{"formula": "Ru2Co3Si10", "sg": "R-3m", "case": "at 10 GPa", "xc": "AM05", "density of states within about 0.4 eV of the Fermi level [states/eV per atom]": 0.332}